Relaxed structures from a DFT study of interstitial H in amorphous In-Ga-Sn oxide (In:Ga:Sn = 1:1:1)

They can include metastable forms and reference structures, such as a clean host or a free molecule. Learned potentials proposed many of the starting structures, and made any amorphous part.

A periodic cell (Ga19HIn19O95Sn19, charge -1), relaxed in HSE06:
153
Lattice="12.4756 0 0 0 12.4756 0 0 0 12.4756" pbc="T T T"
O 8.139 7.551 0.038
O 1.74 0.272 0.054
O 0.13 9.997 0.181
O 11.222 0.292 0.282
Sn 9.838 6.449 0.26
Sn 3.981 3.949 0.446
In 2.175 10.49 0.36
O 4.202 1.918 0.466
Sn 7.579 1.472 0.574
Sn 0.428 4.307 0.59
O 3.408 5.927 0.551
O 2.065 3.182 0.652
O 4.05 11.439 0.676
Ga 10.543 1.889 1.037
In 4.713 7.556 1.041
O 11.515 5.636 1.052
O 9.619 10.243 1.102
Ga 7.046 4.786 1.33
O 8.898 4.94 1.349
O 6.242 0.265 1.355
O 2.979 8.671 1.418
O 6.003 9.206 1.395
Sn 2.55 1.37 1.516
Sn 11.333 9.216 1.576
O 7.012 2.962 1.847
In 8.035 8.891 1.825
O 9.055 0.824 1.862
O 6.078 6.188 2.035
Sn 5.518 11.012 2.029
O 9.798 7.653 2.154
O 1.159 5.088 2.349
O 0.75 1.334 2.393
O 11.08 3.098 2.395
O 4.087 3.65 2.451
O 0.234 8.019 2.531
O 1.782 10.788 2.549
Ga 12.261 6.245 2.684
Ga 1.902 8.957 2.883
O 3.809 0.881 3.018
In 5.536 2.071 3.014
Ga 9.653 4.241 3.049
O 7.479 10.659 3.001
O 11.499 10.472 3.221
Ga 8.392 12.266 3.251
In 0.381 12.012 3.483
Ga 12.429 2.566 3.596
O 10.848 5.654 3.694
In 2.788 4.624 3.772
O 7.438 7.904 3.831
O 4.671 10.798 3.756
O 8.246 5.329 3.913
O 6.872 0.609 4.004
O 4.046 6.301 4.059
Sn 9.381 7.021 4.139
O 9.102 2.865 4.214
In 6.092 6.379 4.159
O 9.565 8.994 4.312
O 1.245 3.377 4.496
O 9.632 12.057 4.607
O 11.786 1.236 4.686
O 2.105 8.674 4.652
Sn 3.6 12.113 4.689
O 1.864 0.44 4.778
O 5.759 3.18 4.759
Sn 10.675 10.36 5.189
O 1.714 5.926 5.297
In 7.561 9.454 5.257
In 7.639 3.765 5.412
In 9.928 1.495 5.628
O 4.889 8.35 5.638
O 0.064 11.245 5.635
Sn 3.279 7.155 5.742
Ga 6.602 0.129 5.76
O 4.796 0.787 5.94
O 3.263 3.888 5.87
O 6.674 5.516 5.999
O 11.691 4.048 6.061
O 9.9 6.736 6.087
O 11.917 8.882 6.069
O 3.168 10.755 6.144
O 6.245 10.838 6.197
Sn 1.337 9.694 6.281
In 0.629 0.801 6.393
Sn 1.19 4.341 6.4
O 8.051 0.894 6.547
Sn 4.727 2.775 6.472
O 9.152 10.152 6.561
Ga 4.717 9.813 6.695
O 9.155 3.226 6.875
O 7.302 8.113 6.921
Sn 10.327 4.947 7.124
O 2.188 8.074 7.146
Ga 11.079 7.785 7.229
O 4.409 6.273 7.33
O 6.448 2.92 7.41
O 11.263 1.15 7.489
O 1.022 2.617 7.474
O 11.811 6.225 7.76
Sn 6.58 6.407 7.762
H 10.953 10.823 7.76
O 2.083 0.361 7.873
Ga 7.989 2.113 7.98
O 8.702 5.621 8.239
O 1.728 5.054 8.316
In 8.566 9.032 8.286
O 1.262 10.18 8.273
O 3.835 2.991 8.35
O 4.34 9.584 8.504
Ga 11.943 2.475 8.705
Sn 3.697 5.062 8.803
O 10.443 8.452 8.819
Ga 2.408 1.934 8.884
O 11.033 4.06 8.956
In 11.057 11.942 9.008
O 5.735 5.052 9.116
O 8.336 0.672 9.215
In 2.378 8.507 9.176
O 6.96 7.626 9.399
Sn 2.198 11.548 9.404
O 8.404 3.155 9.648
O 7.598 10.168 9.627
In 12.382 5.806 9.694
Ga 9.204 4.904 9.873
O 3.288 6.797 9.912
O 0.906 2.263 9.983
O 0.584 7.794 10.032
O 3.294 0.631 10.086
O 10.932 1.325 10.12
In 5.634 9.408 10.089
Ga 7.472 11.861 10.221
O 0.397 11.982 10.181
In 6.432 3.747 10.546
Ga 9.191 1.701 10.587
In 11.651 9.072 10.737
O 2.692 10.104 10.714
O 10.415 10.736 10.666
O 5.759 11.457 10.696
O 3.594 4.298 10.833
O 10.465 5.748 10.905
O 7.796 5.33 11.047
Ga 7.021 6.996 11.147
O 6.468 1.789 11.334
O 0.968 5.316 11.434
Ga 2.696 5.91 11.355
Sn 0.191 1.043 11.469
O 5.432 7.864 11.533
In 4.669 0.392 11.657
O 8.47 12.447 11.72
O 9.18 2.469 12.286
Ga 9.982 11.466 12.289
O 11.936 2.715 12.4
O 5.836 4.466 12.423
O 10.941 8.072 12.379

A periodic cell (Ga19HIn19O95Sn19, charge -1), relaxed in r2SCAN:
153
Lattice="12.4756 0 0 0 12.4756 0 0 0 12.4756" pbc="T T T"
O 10.881 7.991 0
O 8.137 7.529 0.09
O 11.166 0.229 0.241
Sn 9.807 6.332 0.178
O 0.059 9.943 0.209
Sn 3.96 3.894 0.427
In 2.097 10.464 0.357
O 4.153 1.861 0.47
Sn 7.587 1.404 0.613
Sn 0.395 4.253 0.628
O 3.362 5.882 0.56
O 2.037 3.131 0.731
O 3.929 11.516 0.734
Ga 10.528 1.843 1.036
O 11.473 5.601 1.08
In 4.673 7.495 1.059
O 9.558 10.251 1.085
Ga 7.053 4.721 1.251
O 6.229 0.243 1.437
O 8.9 4.925 1.371
O 2.959 8.662 1.409
O 5.931 9.191 1.382
Sn 2.505 1.233 1.464
Sn 11.263 9.201 1.632
In 7.978 8.88 1.793
O 9.056 0.763 1.91
O 7.028 2.943 1.855
O 6.087 6.124 1.955
Sn 5.436 10.994 2.021
O 0.699 1.254 2.366
O 11.091 3.084 2.39
O 4.151 3.713 2.441
O 1.141 5.115 2.359
O 9.791 7.865 2.413
O 0.222 8.016 2.563
O 1.713 10.747 2.556
Ga 12.222 6.248 2.708
Ga 1.889 8.913 2.884
O 3.799 0.866 3.019
In 5.521 2.073 3.003
Ga 9.679 4.252 3.078
O 7.405 10.602 3.057
O 11.372 10.421 3.31
Ga 8.355 12.202 3.296
In 0.32 11.964 3.505
Ga 12.433 2.519 3.595
In 2.776 4.647 3.727
O 10.802 5.698 3.722
O 7.354 7.803 3.74
O 4.681 10.76 3.806
O 8.259 5.315 3.93
In 6.145 6.087 4.046
O 4.099 6.34 4.037
O 6.884 0.637 4.06
O 9.126 2.852 4.232
Sn 9.311 7.1 4.261
O 1.273 3.336 4.465
O 2.213 8.665 4.645
O 1.853 0.446 4.744
O 11.762 1.178 4.671
O 5.744 3.32 4.682
O 9.53 11.994 4.717
Sn 3.598 12.124 4.697
O 9.217 9.056 4.964
In 7.003 9.3 5.124
O 1.742 5.945 5.282
Sn 10.674 10.36 5.298
In 7.665 3.753 5.435
O 0.107 11.207 5.649
In 9.916 1.448 5.656
Sn 3.369 7.149 5.745
O 4.963 8.483 5.737
Ga 6.619 0.149 5.811
O 4.806 0.828 5.929
O 3.258 3.948 5.851
O 11.69 3.976 5.971
O 6.778 5.584 6.005
O 11.976 8.754 5.957
O 9.939 6.689 6.132
O 3.139 10.796 6.187
Sn 1.349 9.642 6.26
O 6.225 10.879 6.293
In 0.656 0.772 6.385
Sn 4.721 2.822 6.418
Sn 1.183 4.34 6.377
O 8.062 0.86 6.655
Ga 4.653 9.915 6.843
O 9.196 3.177 6.91
O 7.419 8.18 6.942
Sn 10.371 4.895 7.094
Ga 11.181 7.723 7.222
O 2.282 8.072 7.152
O 10.125 10.546 7.238
O 6.486 3.051 7.258
O 4.486 6.275 7.332
O 11.284 0.985 7.484
O 1.004 2.599 7.46
O 11.943 6.14 7.67
Sn 6.704 6.432 7.791
O 2.115 0.337 7.856
Ga 7.918 2.178 7.992
O 8.731 5.616 8.231
In 8.739 9.162 8.205
O 3.876 2.956 8.332
O 1.791 5.017 8.316
O 1.166 10.119 8.258
O 4.242 9.671 8.62
Ga 11.901 2.369 8.706
Sn 3.768 5.045 8.818
O 10.496 8.287 8.834
Ga 2.421 1.914 8.875
O 11.086 4.024 8.904
In 10.85 11.77 8.866
H 9.096 11.931 9.088
O 5.808 5.039 9.152
In 2.363 8.475 9.204
O 7.387 10.205 9.268
O 7.622 1.034 9.405
Sn 2.116 11.516 9.391
O 6.989 7.604 9.46
In 0.002 5.668 9.629
O 8.463 3.233 9.659
Ga 9.255 4.921 9.86
O 3.324 6.774 9.929
O 0.892 2.215 9.962
O 0.244 11.955 10.026
O 3.291 0.572 10.079
O 10.832 1.357 10.076
O 0.63 7.664 10.067
In 5.644 9.354 10.122
Ga 7.496 11.809 10.084
Ga 9.085 1.663 10.573
In 6.5 3.698 10.565
O 10.429 10.515 10.641
O 2.556 10.076 10.741
O 3.554 4.25 10.821
In 11.677 8.902 10.796
O 10.552 5.724 10.86
O 5.891 11.32 10.938
O 7.907 5.331 11.149
Ga 7.003 6.942 11.194
Sn 0.077 0.987 11.393
Ga 2.667 5.877 11.353
O 6.371 1.833 11.516
O 0.955 5.242 11.454
In 4.705 0.361 11.625
O 5.411 7.801 11.561
O 8.496 12.422 11.624
Ga 9.971 11.378 12.195
O 9.149 2.437 12.302
O 1.637 0.199 12.446
O 11.897 2.672 12.389
O 5.807 4.493 12.366

A periodic cell (Ga19HIn19O95Sn19, charge -1), relaxed in HSE06:
153
Lattice="12.4756 0 0 0 12.4756 0 0 0 12.4756" pbc="T T T"
O 10.883 7.977 0.02
O 8.146 7.521 0.098
O 11.163 0.243 0.228
Sn 9.803 6.323 0.172
O 0.077 9.915 0.229
O 4.128 1.868 0.447
Sn 3.961 3.899 0.429
In 2.105 10.463 0.367
O 3.382 5.887 0.542
Sn 7.575 1.407 0.605
Sn 0.403 4.267 0.614
O 2.038 3.152 0.735
O 3.947 11.483 0.716
Ga 10.519 1.848 1.029
O 11.461 5.582 1.071
In 4.676 7.508 1.054
O 9.579 10.245 1.074
Ga 7.042 4.723 1.266
O 6.22 0.232 1.397
O 8.888 4.933 1.373
O 2.96 8.653 1.419
O 5.941 9.184 1.407
Sn 2.491 1.266 1.46
Sn 11.267 9.201 1.64
O 7.007 2.934 1.845
In 7.99 8.891 1.796
O 9.04 0.768 1.897
O 6.073 6.123 1.967
Sn 5.45 10.993 2.011
O 1.142 5.134 2.337
O 0.706 1.246 2.382
O 11.068 3.066 2.401
O 4.134 3.708 2.437
O 9.787 7.893 2.438
O 0.213 8.013 2.565
O 1.711 10.736 2.562
Ga 12.212 6.246 2.69
Ga 1.884 8.905 2.888
O 3.782 0.887 3.004
In 5.512 2.081 3.01
O 7.415 10.612 3.025
Ga 9.673 4.255 3.082
O 11.382 10.424 3.314
Ga 8.356 12.204 3.284
In 0.337 11.958 3.513
Ga 12.419 2.506 3.593
In 2.77 4.648 3.729
O 10.792 5.705 3.703
O 7.364 7.812 3.763
O 4.685 10.802 3.787
O 8.255 5.327 3.935
O 6.874 0.627 4.038
In 6.153 6.111 4.054
O 4.112 6.312 4.074
O 9.119 2.87 4.251
Sn 9.316 7.1 4.265
O 1.238 3.372 4.439
O 2.205 8.648 4.649
O 11.762 1.178 4.688
O 5.755 3.3 4.694
O 9.537 11.997 4.701
Sn 3.595 12.138 4.682
O 1.854 0.447 4.753
O 9.229 9.049 4.989
In 7.019 9.273 5.169
O 1.772 5.924 5.311
Sn 10.682 10.364 5.29
In 7.661 3.764 5.445
O 0.118 11.198 5.64
In 9.908 1.448 5.65
O 4.966 8.476 5.742
Ga 6.616 0.142 5.787
O 3.242 3.875 5.822
Sn 3.374 7.139 5.759
O 4.806 0.825 5.913
O 11.704 3.999 5.999
O 6.787 5.597 6.011
O 11.979 8.768 5.976
O 9.949 6.674 6.123
O 3.142 10.794 6.155
Sn 1.357 9.637 6.256
O 6.232 10.872 6.288
In 0.653 0.757 6.393
Sn 4.723 2.81 6.418
Sn 1.197 4.315 6.373
O 8.05 0.873 6.629
Ga 4.641 9.915 6.832
O 9.194 3.184 6.912
O 7.428 8.19 6.982
Sn 10.377 4.897 7.109
Ga 11.17 7.727 7.222
O 2.307 8.089 7.152
O 10.135 10.573 7.218
O 6.481 3.039 7.254
O 4.484 6.246 7.324
O 11.29 0.987 7.489
O 1.003 2.585 7.454
O 11.917 6.153 7.699
Sn 6.705 6.421 7.801
O 2.11 0.33 7.859
Ga 7.918 2.176 7.984
O 8.73 5.611 8.231
In 8.761 9.217 8.186
O 1.196 10.126 8.246
O 3.861 2.957 8.317
O 1.791 5.003 8.306
O 4.263 9.657 8.611
Ga 11.905 2.372 8.705
Sn 3.762 5.038 8.814
O 10.485 8.315 8.818
Ga 2.418 1.906 8.87
O 11.089 4.026 8.909
In 10.856 11.78 8.872
O 5.796 5.008 9.137
H 9.12 11.919 9.068
In 2.358 8.483 9.204
O 7.667 1.011 9.387
O 7.478 10.152 9.408
Sn 2.101 11.523 9.398
O 6.924 7.573 9.459
In 0.003 5.675 9.627
O 8.449 3.231 9.663
Ga 9.241 4.918 9.859
O 3.306 6.77 9.914
O 0.892 2.213 9.96
O 0.244 11.981 10.018
O 3.274 0.567 10.082
O 10.837 1.372 10.084
O 0.619 7.674 10.058
In 5.655 9.349 10.105
Ga 7.479 11.812 10.111
Ga 9.087 1.662 10.569
In 6.498 3.707 10.573
O 2.528 10.083 10.734
O 10.48 10.523 10.654
O 3.558 4.256 10.821
In 11.678 8.892 10.825
O 10.534 5.721 10.862
O 5.842 11.342 10.869
O 7.891 5.339 11.139
Ga 7.004 6.956 11.2
Ga 2.675 5.873 11.345
Sn 0.077 0.997 11.392
O 0.956 5.254 11.448
O 6.376 1.83 11.498
In 4.689 0.361 11.627
O 5.423 7.83 11.574
O 8.494 12.416 11.627
Ga 9.977 11.381 12.19
O 9.14 2.427 12.298
O 11.916 2.673 12.408
O 5.807 4.479 12.377
O 1.628 0.213 12.462

A periodic cell (Ga19HIn19O95Sn19, charge -1), relaxed in r2SCAN:
153
Lattice="12.4756 0 0 0 12.4756 0 0 0 12.4756" pbc="T T T"
O 8.162 7.546 0.041
Sn 9.846 6.406 0.185
O 11.194 0.22 0.281
Sn 3.845 3.986 0.283
O 0.103 10.05 0.346
O 3.266 5.988 0.392
In 2.179 10.495 0.391
O 4.194 1.929 0.486
Sn 7.602 1.451 0.553
Sn 0.358 4.209 0.631
O 2.012 3.112 0.703
O 3.968 11.536 0.766
Ga 10.55 1.844 1.024
O 11.532 5.67 1.014
In 4.678 7.503 1.009
O 9.549 10.267 1.136
Ga 7.073 4.765 1.175
O 6.231 0.235 1.258
O 8.927 4.961 1.339
O 2.914 8.629 1.356
O 5.914 9.205 1.375
Sn 2.537 1.264 1.459
Sn 11.238 9.225 1.706
O 7.058 2.971 1.794
In 7.949 8.85 1.789
O 9.061 0.788 1.869
O 6.13 6.191 1.901
Sn 5.504 11.03 2.035
O 0.713 1.235 2.349
O 11.135 3.117 2.335
O 4.127 3.809 2.34
O 1.16 5.13 2.307
O 9.781 7.851 2.398
O 0.217 8.019 2.554
O 1.764 10.752 2.601
Ga 12.241 6.245 2.697
In 5.49 2.174 2.915
Ga 1.887 8.908 2.867
O 3.808 0.923 3.017
O 7.417 10.619 3.006
Ga 9.673 4.265 3.05
Ga 8.368 12.223 3.252
O 11.387 10.409 3.376
In 0.331 11.954 3.52
Ga 12.438 2.49 3.567
In 2.774 4.65 3.689
O 10.808 5.693 3.678
O 7.363 7.804 3.735
O 4.685 10.784 3.784
O 6.824 0.614 3.924
O 8.243 5.308 3.903
In 6.149 6.074 4.003
O 4.105 6.333 4.005
O 9.175 2.865 4.213
Sn 9.319 7.091 4.273
O 1.227 3.374 4.429
O 2.162 8.608 4.624
O 1.852 0.474 4.734
O 11.775 1.185 4.682
O 5.803 3.296 4.665
O 9.533 12.021 4.668
Sn 3.59 12.138 4.668
O 9.199 9.077 4.981
In 6.998 9.284 5.13
O 1.751 5.924 5.261
Sn 10.632 10.402 5.388
In 7.715 3.753 5.451
Ga 6.584 0.159 5.695
In 9.928 1.442 5.652
Sn 3.36 7.114 5.73
O 4.891 8.485 5.652
O 0.123 11.202 5.676
O 3.277 3.901 5.753
O 4.795 0.837 5.895
O 6.704 5.529 5.984
O 11.747 4.15 6.103
O 9.864 6.649 6.117
O 11.875 8.808 6.111
O 3.12 10.777 6.126
Sn 1.331 9.587 6.219
O 6.211 10.895 6.241
In 0.689 0.73 6.41
Sn 4.763 2.837 6.396
Sn 1.249 4.302 6.359
O 7.993 0.961 6.499
Ga 4.646 9.912 6.773
O 9.243 3.184 6.917
O 7.184 8.191 6.955
O 2.227 8.009 7.142
Sn 10.353 4.99 7.178
O 6.486 3.007 7.349
O 9.98 10.824 7.265
O 1.036 2.572 7.439
O 4.393 6.258 7.351
O 11.31 0.96 7.504
Ga 10.91 8.013 7.511
Sn 6.59 6.409 7.756
O 2.158 0.324 7.886
Ga 7.985 2.134 7.982
O 11.6 6.408 8.05
O 3.832 2.988 8.233
O 1.439 10.123 8.231
O 1.714 5.038 8.328
O 8.647 5.571 8.265
In 8.681 8.916 8.256
H 0.156 9.571 8.636
O 4.328 9.618 8.571
Ga 11.948 2.348 8.678
Ga 2.475 1.909 8.886
O 11.09 3.963 8.947
Sn 3.698 5.023 8.92
O 11.738 9.213 8.934
In 10.884 11.707 8.894
O 5.763 5.099 9.118
O 8.343 0.656 9.163
In 2.538 8.438 9.167
O 7.024 7.604 9.443
O 7.58 10.219 9.378
Sn 2.231 11.534 9.442
O 8.351 3.128 9.663
In 12.428 5.558 9.702
O 0.92 2.149 9.945
Ga 9.102 4.862 9.904
O 3.343 6.706 10.021
O 3.363 0.605 10.097
O 10.909 1.228 10.076
In 5.752 9.365 10.067
O 0.325 11.824 10.095
Ga 7.472 11.84 10.159
In 6.219 3.681 10.539
Ga 9.191 1.676 10.563
O 0.961 7.636 10.584
O 3.873 3.877 10.687
O 10.348 10.663 10.678
O 2.633 10.062 10.764
O 5.817 11.37 10.799
O 10.445 5.708 10.856
In 11.919 9.17 11.012
O 7.77 5.26 11.162
Ga 6.996 6.926 11.174
O 6.473 1.74 11.309
Sn 0.11 0.932 11.394
O 1.032 5.056 11.405
Ga 2.2 6.508 11.473
O 5.445 7.853 11.533
In 4.74 0.398 11.685
O 8.456 12.447 11.676
O 9.199 2.456 12.272
O 11.897 2.644 12.333
Ga 9.918 11.435 12.273
O 1.693 0.2 12.446
O 5.752 4.492 12.405
O 10.923 8.084 12.468

A periodic cell (Ga19HIn19O95Sn19, charge -1), relaxed in HSE06:
153
Lattice="12.4756 0 0 0 12.4756 0 0 0 12.4756" pbc="T T T"
O 10.927 8.063 0.013
O 8.173 7.539 0.056
Sn 9.842 6.391 0.176
O 11.19 0.236 0.266
Sn 3.85 3.991 0.285
O 0.115 10.026 0.348
O 3.281 5.993 0.367
In 2.185 10.499 0.397
O 4.165 1.928 0.457
Sn 7.591 1.449 0.552
Sn 0.365 4.224 0.615
O 2.011 3.135 0.69
O 3.994 11.498 0.73
Ga 10.539 1.849 1.018
O 11.514 5.646 1.011
In 4.682 7.517 0.999
O 9.575 10.259 1.114
O 6.222 0.233 1.24
Ga 7.058 4.765 1.21
O 8.912 4.968 1.339
O 2.926 8.631 1.37
O 5.931 9.195 1.391
Sn 2.522 1.299 1.451
Sn 11.244 9.228 1.713
O 7.036 2.96 1.795
In 7.967 8.869 1.796
O 9.05 0.793 1.859
O 6.105 6.192 1.921
Sn 5.516 11.026 2.016
O 11.112 3.1 2.346
O 4.097 3.79 2.337
O 1.157 5.14 2.289
O 0.722 1.235 2.365
O 9.78 7.885 2.429
O 0.214 8.016 2.551
O 1.756 10.743 2.595
Ga 12.232 6.244 2.679
In 5.478 2.174 2.926
Ga 1.886 8.905 2.871
O 3.792 0.934 2.996
O 7.428 10.641 2.956
Ga 9.669 4.272 3.054
Ga 8.369 12.229 3.248
O 11.395 10.415 3.378
In 0.346 11.95 3.525
Ga 12.425 2.483 3.567
In 2.767 4.647 3.696
O 10.8 5.704 3.661
O 7.376 7.823 3.76
O 4.684 10.821 3.755
O 6.827 0.613 3.922
O 8.236 5.323 3.897
In 6.155 6.115 4.018
O 4.114 6.303 4.043
O 9.168 2.881 4.226
Sn 9.323 7.093 4.277
O 1.19 3.41 4.412
O 2.153 8.599 4.629
O 1.857 0.471 4.741
O 11.774 1.186 4.694
O 5.801 3.269 4.676
O 9.538 12.022 4.662
Sn 3.592 12.148 4.654
O 9.212 9.08 5.007
In 7.032 9.258 5.192
O 1.782 5.906 5.29
In 7.703 3.759 5.444
Sn 10.645 10.409 5.394
In 9.919 1.443 5.646
Ga 6.59 0.155 5.688
O 3.256 3.831 5.735
Sn 3.366 7.109 5.743
O 4.895 8.476 5.656
O 0.143 11.193 5.66
O 4.797 0.828 5.884
O 6.708 5.53 5.981
O 11.757 4.18 6.129
O 9.859 6.636 6.105
O 11.886 8.823 6.136
O 3.127 10.775 6.101
Sn 1.341 9.588 6.22
O 6.212 10.885 6.224
In 0.685 0.72 6.41
Sn 4.757 2.82 6.395
Sn 1.253 4.286 6.357
O 7.997 0.956 6.499
Ga 4.639 9.909 6.761
O 9.232 3.197 6.908
O 7.176 8.164 6.989
O 2.254 8.029 7.145
Sn 10.349 5.004 7.179
O 6.477 2.99 7.331
O 4.396 6.227 7.341
O 10.047 10.843 7.265
O 1.033 2.562 7.429
O 11.317 0.967 7.504
Ga 10.925 8.046 7.545
Sn 6.579 6.381 7.759
O 2.145 0.319 7.888
Ga 7.981 2.142 7.974
O 11.573 6.418 8.073
O 3.821 2.987 8.229
O 1.451 10.13 8.227
O 1.719 5.02 8.324
O 8.642 5.572 8.261
In 8.668 8.837 8.317
O 4.347 9.595 8.561
Ga 11.946 2.348 8.668
H 0.174 9.564 8.657
Ga 2.465 1.903 8.876
O 11.097 3.965 8.936
Sn 3.698 5.016 8.914
In 10.902 11.714 8.901
O 11.775 9.191 8.964
O 5.76 5.071 9.1
O 8.315 0.67 9.165
In 2.544 8.454 9.171
O 7.017 7.587 9.447
O 7.603 10.191 9.419
Sn 2.21 11.545 9.447
O 8.349 3.131 9.66
In 12.43 5.534 9.678
O 0.911 2.15 9.939
Ga 9.081 4.866 9.899
O 3.342 6.704 9.991
O 3.345 0.602 10.096
O 10.899 1.233 10.076
In 5.755 9.375 10.058
O 0.323 11.856 10.088
Ga 7.477 11.834 10.151
Ga 9.178 1.677 10.559
In 6.214 3.697 10.561
O 0.99 7.652 10.593
O 3.887 3.906 10.693
O 10.382 10.665 10.678
O 5.805 11.393 10.747
O 2.622 10.083 10.756
O 10.425 5.697 10.856
In 11.92 9.143 11.034
O 7.748 5.27 11.147
Ga 7.003 6.944 11.186
O 6.467 1.759 11.324
Sn 0.105 0.947 11.392
O 1.014 5.075 11.393
Ga 2.213 6.501 11.448
O 5.457 7.879 11.533
In 4.735 0.395 11.677
O 8.454 12.441 11.668
O 9.187 2.444 12.27
O 11.908 2.649 12.349
Ga 9.925 11.441 12.26
O 5.753 4.492 12.427
O 1.679 0.214 12.462

A periodic cell (Ga19In19O95Sn19), relaxed in r2SCAN:
152
Lattice="12.4756 0 0 0 12.4756 0 0 0 12.4756" pbc="T T T"
O 8.151 7.508 0.077
O 11.201 0.218 0.249
Sn 9.826 6.337 0.155
O 0.042 9.979 0.165
Sn 3.858 4.002 0.288
In 2.113 10.48 0.347
O 3.254 6.002 0.382
O 4.212 1.936 0.488
Sn 7.608 1.422 0.573
O 2.025 3.112 0.684
Sn 0.368 4.207 0.65
O 3.929 11.538 0.77
Ga 10.552 1.832 1.042
O 11.515 5.645 1.034
In 4.684 7.503 1.003
O 9.572 10.243 1.05
Ga 7.059 4.761 1.223
O 6.238 0.211 1.275
O 8.914 4.951 1.38
O 2.928 8.637 1.352
O 5.932 9.203 1.367
Sn 2.552 1.26 1.46
Sn 11.267 9.213 1.628
O 7.044 2.955 1.794
In 7.977 8.863 1.781
O 9.074 0.788 1.9
O 6.118 6.188 1.947
Sn 5.478 11.015 2.024
O 0.727 1.258 2.346
O 4.127 3.822 2.342
O 1.153 5.115 2.337
O 11.137 3.118 2.36
O 9.809 7.889 2.418
O 0.239 8.024 2.525
O 1.692 10.73 2.517
Ga 12.243 6.259 2.69
In 5.489 2.182 2.93
Ga 1.907 8.912 2.874
O 3.819 0.928 3.031
O 7.431 10.61 3.027
Ga 9.689 4.28 3.072
O 11.37 10.418 3.331
Ga 8.37 12.215 3.27
In 0.317 11.958 3.476
Ga 12.466 2.519 3.576
In 2.792 4.667 3.713
O 10.827 5.718 3.709
O 7.399 7.829 3.762
O 4.675 10.771 3.789
O 6.842 0.625 3.95
O 8.287 5.347 3.968
In 6.165 6.125 4.041
O 4.115 6.358 4.039
O 9.137 2.88 4.207
Sn 9.355 7.121 4.281
O 1.292 3.339 4.456
O 2.212 8.675 4.643
O 1.848 0.406 4.711
O 11.777 1.188 4.655
O 5.783 3.33 4.67
O 9.533 12.006 4.71
Sn 3.617 12.144 4.685
O 9.25 9.071 5.025
In 7.05 9.311 5.155
O 1.748 5.954 5.285
Sn 10.669 10.405 5.359
In 7.687 3.769 5.459
In 9.926 1.474 5.609
Ga 6.601 0.172 5.717
O 4.995 8.469 5.735
O 0.098 11.221 5.686
O 3.292 3.962 5.8
Sn 3.386 7.135 5.759
O 4.807 0.846 5.907
O 11.73 4.027 6
O 6.738 5.581 6.017
O 11.964 8.802 6.018
O 9.992 6.701 6.164
O 3.153 10.801 6.187
Sn 1.365 9.651 6.267
O 6.241 10.904 6.27
In 0.682 0.771 6.364
Sn 4.754 2.848 6.41
Sn 1.238 4.329 6.374
O 8.031 0.922 6.53
Ga 4.679 9.923 6.808
O 9.229 3.17 6.901
O 7.449 8.206 6.982
Sn 10.39 4.89 7.134
O 2.262 8.054 7.147
O 6.508 3 7.319
Ga 11.225 7.716 7.256
O 10.036 10.648 7.339
O 1.027 2.579 7.433
O 4.439 6.302 7.391
O 11.288 0.975 7.474
O 11.935 6.149 7.796
Sn 6.666 6.456 7.789
O 2.107 0.313 7.862
Ga 7.99 2.117 7.985
O 8.741 5.59 8.239
O 3.867 2.959 8.258
In 8.771 9.097 8.317
O 1.207 10.06 8.302
O 1.785 4.986 8.353
O 4.338 9.613 8.591
Ga 11.969 2.344 8.678
Ga 2.482 1.891 8.879
O 11.076 3.942 8.919
Sn 3.748 5.039 8.934
O 10.636 8.352 8.897
In 10.861 11.843 8.861
O 5.823 5.122 9.139
O 8.379 0.643 9.172
In 2.495 8.464 9.172
Sn 2.14 11.504 9.405
O 7.101 7.638 9.458
O 7.596 10.253 9.474
O 8.344 3.127 9.653
In 12.45 5.516 9.682
O 0.932 2.191 9.946
Ga 9.14 4.848 9.875
O 3.309 6.734 10.029
O 3.313 0.564 10.074
O 10.907 1.281 10.07
In 5.748 9.376 10.101
O 0.279 11.905 10.063
Ga 7.441 11.897 10.209
O 0.854 7.598 10.452
O 10.383 10.628 10.546
Ga 9.189 1.696 10.584
In 6.248 3.679 10.562
O 3.923 3.89 10.693
O 2.62 10.059 10.739
O 10.5 5.639 10.845
In 11.719 8.98 10.794
O 5.794 11.383 10.819
O 7.839 5.27 11.154
Ga 7.016 6.917 11.177
O 6.493 1.708 11.306
Sn 0.13 0.971 11.398
O 1.023 5.07 11.422
Ga 2.172 6.516 11.461
O 5.456 7.835 11.522
In 4.684 0.398 11.67
O 8.507 12.434 11.679
Ga 9.991 11.394 12.191
O 9.193 2.454 12.295
O 1.692 0.208 12.443
O 11.891 2.652 12.352
O 5.776 4.533 12.409
O 10.883 8.016 12.426
